Q: What does HSE06 hybrid DFT give for the (112̄0) facet of PtNi₂Cu₃ [P3m1] (7.8-Å-thick slab) (remark: doubtful: it includes the strain energy of another functional's geometry)?
A: The γ_surf is 1.6 J/m2.

Task: estimate the HSE06 hybrid DFT result for the (110) facet of Ir₂Ni₅Ga [Fmmm] (6.3-Å-thick slab) (remark: doubtful: it includes the strain energy of another functional's geometry).
Answer: γ_surf 1.0 J/m2

Task: estimate the GGA-PBEsol result for the (10-10) surface of Sc3CoIn3Ge2 [P-62m] (18.2 Å film).
Answer: γ_surf 1.1 J/m2

Task: estimate the PET-OMat-S (machine-learned potential) result for the (100) facet of Np₂Rh₂In [P4/mbm] (11.2-Å-thick slab).
Answer: γ_surf 1.3 J/m2

Task: estimate the HSE03 result for the (112̄0) facet of BaSrPdAl [R3m] (8.8-Å-thick slab) (remark: doubtful: it includes the strain energy of another functional's geometry).
Answer: γ_surf 0.5 J/m2

Task: estimate the HISS result for the (100) facet of Ir₄CuGa₃ [I4/mmm] (4.2-Å-thick slab) (remark: doubtful: it includes the strain energy of another functional's geometry).
Answer: γ_surf 2.3 J/m2

Task: estimate the HISS result for the (100) surface of IrF4 [Fdd2] (11.7 Å film) (remark: doubtful: it includes the strain energy of another functional's geometry).
Answer: γ_surf 0.9 J/m2

Task: estimate the HISS result for the (112̄0) facet of YAgSe₂ [P3̄m1] (16.1-Å-thick slab) (remark: doubtful: it includes the strain energy of another functional's geometry).
Answer: γ_surf 0.6 J/m2

Q: What does GGA-PBEsol give for the (010) facet of YCuO₃ [Pbcm] (12.1-Å-thick slab)?
A: The γ_surf is 1.1 J/m2.

Q: What does PET-OMAD-S (machine-learned potential) give for the (110) surface of Pb4SnS5 [C2/m] (7.8 Å film)?
A: The γ_surf is 0.4 J/m2.

Q: What does GGA-PBEsol give for the (010) facet of Ta₃Nb₂VC₆ [C2/m] (14.0-Å-thick slab)?
A: The γ_surf is 3.6 J/m2.

Task: estimate the GGA-PBEsol result for the (001) facet of Pb₂SeTe [P4/nmm] (12.6-Å-thick slab).
Answer: γ_surf 0.2 J/m2

Q: What does PET-OMAD-S (machine-learned potential) give for the (0001) facet of Rh₂In₃ [P3̄m1] (5.5-Å-thick slab)?
A: The γ_surf is 1.1 J/m2.

Task: estimate the SevenNet-0 (machine-learned potential) result for the (001) facet of Cs₂IrOCl₅ [Cmcm] (4.3-Å-thick slab).
Answer: γ_surf 0.1 J/m2

Task: estimate the BEEF-vdW result for the (101̄0) facet of NiAuIn₂ [P3̄m1] (3.6-Å-thick slab) (remark: doubtful: it includes the strain energy of another functional's geometry).
Answer: γ_surf 0.8 J/m2

Q: What does HSE06 hybrid DFT give for the (100) surface of Zr2Co2Au [P4/mbm] (10.3 Å film) (remark: doubtful: it includes the strain energy of another functional's geometry)?
A: The γ_surf is 2.1 J/m2.